Calculated properties

Calculations on triclinic In₂GaBNP₃ in P1 (+1% biaxial strain in the (010) plane) with evGW@r2SCAN yield a calculated smallest direct gap of 0.699 eV.

With HSE06+D3, we obtain for C8H4As2 in P21/c a calculated smallest direct gap of 2.342 eV.

With PBEsol, we obtain for tetragonal La₂Bi₄O₈BrCl in I4/mmm a calculated smallest direct gap of 1.376 eV.

Calculations on orthorhombic C₂Cl₄N₃P in Cmcm (at 6 GPa) with LDA yield a calculated smallest direct gap of 3.193 eV.